Computed values

Crystal & Symmetry & Theory & Calculated largest spacing between adjacent energy levels near the Fermi level [eV] & Calculated energy separation between the highest filled and lowest empty states [eV] \\
\hline
Al5P2As2Sb & R3m & r2SCANh & 1.074 & 1.074 \\